Calculated properties

| crystal | symmetry | method | result | expt. |
|---|---|---|---|---|
| cubic SrPb3 | No. 221 | r2SCAN+rVV10 | mass per unit volume 9.62 g/cm^3; energy above the convex hull of competing phases -54 meV per atom; cohesive energy Ec 3.27 eV per atom; N(EF) 0.24 per eV per atom | - |
| tetragonal SnF2 | No. 92 | PBE | mass per unit volume 4.33 g/cm^3; energy above the convex hull of competing phases -51 meV per atom; cohesive energy Ec 4.10 eV per atom | SnF2 (C2/c): cohesive energy = 3.81 eV per atom (heats of formation); SnF2 (monoclinic, C2/c): density = 4.85 g/cm³ |
| CrW2O6 | Cm | r2SCAN+U | mass per unit volume 8.63 g/cm^3 | - |
| monoclinic Tl4GeS4 | No. 9 | r2SCAN | mass per unit volume 6.55 g/cm^3; energy above the convex hull of competing phases -26 meV per atom; cohesive energy Ec 3.18 eV per atom | Tl4GeS4 (monoclinic): density = 6.83 g/cm³ (X-ray density) |
| L21 Ni2VGa | - | PBE | mass per unit volume 8.09 g/cm^3; energy above the convex hull of competing phases 22 meV per atom; cohesive energy Ec 4.67 eV per atom; N(EF) 0.86 per eV per atom | - |
| monoclinic LaCuSe2 | No. 14 | r2SCAN+D4 | mass per unit volume 6.49 g/cm^3; energy above the convex hull of competing phases -11 meV per atom | density = 6.65 g/cm³ (monoclinic, X-ray) |
| hexagonal KTcAgH9 | No. 187 | r2SCAN | mass per unit volume 3.48 g/cm^3; energy above the convex hull of competing phases 46 meV per atom; cohesive energy Ec 2.68 eV per atom | - |
| monoclinic Mn2CoPd4 | No. 10 | r2SCAN | mass per unit volume 9.83 g/cm^3; energy above the convex hull of competing phases 82 meV per atom; cohesive energy Ec 4.25 eV per atom; N(EF) 0.45 per eV per atom | - |
| rhombohedral Ta3Ir2Be7 | No. 166 | PBE | mass per unit volume 11.45 g/cm^3; energy above the convex hull of competing phases 149 meV per atom; cohesive energy Ec 5.69 eV per atom; N(EF) 0.54 per eV per atom | - |
| monoclinic NaLiMn2O4 | No. 12 | r2SCAN+rVV10 | mass per unit volume 4.28 g/cm^3; cohesive energy Ec 4.79 eV per atom | - |
| orthorhombic Fe2O3 | No. 62 | r2SCAN+U+rVV10 | mass per unit volume 4.83 g/cm^3; energy above the convex hull of competing phases 57 meV per atom | Fe2O3 (rhombohedral, R-3c): density = 5.2749 g/cm³ (300 K) |
| monoclinic Li2Mn3F12 | No. 5 | PBE | mass per unit volume 3.49 g/cm^3; energy above the convex hull of competing phases 31 meV per atom; cohesive energy Ec 4.22 eV per atom | - |
| Cr2AlC MAX phase | No. 194 | r2SCAN+rVV10 | mass per unit volume 5.31 g/cm^3; energy above the convex hull of competing phases -16 meV per atom; cohesive energy Ec 4.88 eV per atom; N(EF) 0.44 per eV per atom | density = 5.24 g/cm³ (211 MAX phase) |
| monoclinic YMnAs2 | No. 11 | r2SCAN | mass per unit volume 6.18 g/cm^3; energy above the convex hull of competing phases 137 meV per atom; cohesive energy Ec 4.27 eV per atom; N(EF) 0.29 per eV per atom | - |
| tetragonal Mg4ReN5 | No. 82 | r2SCAN | mass per unit volume 4.50 g/cm^3; energy above the convex hull of competing phases -37 meV per atom; cohesive energy Ec 4.64 eV per atom | - |
| tetragonal ThBi2 | No. 139 | r2SCAN+rVV10 | mass per unit volume 11.34 g/cm^3; energy above the convex hull of competing phases 28 meV per atom; cohesive energy Ec 4.51 eV per atom; N(EF) 0.33 per eV per atom | - |